Simulation summary

Compound, Case, Method, Remark, Hill-averaged bulk modulus [GPa], VRH shear modulus [GPa]
tetragonal (P42/nmc) ZrO2 with Sc on 6.25% of the cation sites and H on 3.12% of the anion sites, "stress-free, one quasi-random Zr30Sc2O62H2 cell", r2SCAN+rVV10, not checked against measurements, 186, 74
polar orthorhombic HfO2 (space group Pca2_1) with 3.12% of the cations replaced by Y and 3.12% by V, "relaxed lattice parameters and positions (zero stress), one Hf30YVO64 SQS, no configurational averaging", r2SCAN+rVV10, not checked against measurements, 201, 110
Hf0.5Zr0.5O2 in the tetragonal P42/nmc phase with 12.5% aluminum and 6.25% molybdenum substitution on the cation sublattice, "relaxed lattice parameters and positions (zero stress), one Hf13Zr13Al4Mo2O64 SQS, no configurational averaging", r2SCAN+rVV10, "not checked against measurements; the tetragonal cell is distorted, and is tetragonal only on average", 181, 65
monoclinic (P21/c) ZrO2 with Y on 3.12% of the cation sites and H on 1.56% of the anion sites, "stress-free, one quasi-random Zr31YO63H cell", r2SCAN+rVV10, not checked against measurements, 175, 91
"holmium-doped Hf0.5Zr0.5O2 in the polar Pca2_1 phase, Ho on 18.8% of cation sites with compensating V_O on 4.69% of O sites", "relaxed lattice parameters and positions (zero stress), one Hf13Zr13Ho6O61 SQS, no configurational averaging", HSE06, not checked against measurements; the polar phase is strongly distorted; a more distorted form of the stress-free polar phase is lower, 191, 82
"polar orthorhombic (Pca21) Hf0.5Zr0.5O2 with La on 6.25% of the cation sites, Y on 6.25% of the cation sites and compensating vacancies on 3.12% of the O sites", "stress-free, one quasi-random Hf14Zr14La2Y2O62 cell", r2SCAN, not checked against measurements, 197, 88
"polar orthorhombic (Pca21) HfO2 with La on 6.25% of the cation sites and compensating vacancies on 1.56% of the O sites, with the dopants filling adjacent cation planes in turn, normal to the polar phase's b axis", "stress-free, Hf30La2O63 cell", PBEsol, not checked against measurements, 201, 101
"HfO2:Y,Mo (12.5 and 6.25 cat%, respectively) in the monoclinic P21/c phase", "relaxed lattice parameters and positions (zero stress), one Hf26Y4Mo2O64 SQS, no configurational averaging", r2SCAN+rVV10, not checked against measurements, 163, 93
tetragonal P42/nmc Hf0.5Zr0.5O2 with La substituting 3.12% of the cation sites and H substituting 1.56% of the anion sites, "relaxed lattice parameters and positions (zero stress), one Zr16Hf15LaO63H SQS, no configurational averaging", r2SCAN+rVV10, not checked against measurements, 193, 64
polar orthorhombic HfO2 (space group Pca2_1) with 3.12% of the cations replaced by Ca and 3.12% by Mo, "relaxed lattice parameters and positions (zero stress), one Hf30CaMoO64 SQS, no configurational averaging", r2SCAN+rVV10, not checked against measurements, 212, 114
"Y-doped m-Hf0.75Zr0.25O2 (P21/c), 12.5 cat% Y, with 3.12% compensating O vacancies", "relaxed lattice parameters and positions (zero stress), one Hf21Zr7Y4O62 SQS, no configurational averaging", r2SCAN+rVV10, not checked against measurements, 190, 91
"terbium-doped Hf0.5Zr0.5O2 in the polar Pca2_1 phase, Tb on 18.8% of cation sites with compensating V_O on 4.69% of O sites", "relaxed lattice parameters and positions (zero stress), one Hf13Zr13Tb6O61 SQS, no configurational averaging", r2SCAN+rVV10, not checked against measurements; the polar phase is strongly distorted; a more distorted form of the stress-free polar phase is lower, 196, 80